{"formula": "V_N near the Al2O3/GaN(0001) interface", "case": "Al2O3/GaN interface 2, nitrogen-polar (000-1) orientation of the GaN, 0.9 Å into the GaN", "xc": "TASK", "remark": "one site in one model; the same calculation in HSE06 missed its lab check", "(+1/0) charge transition level above the VBM of GaN [eV]": 3.03}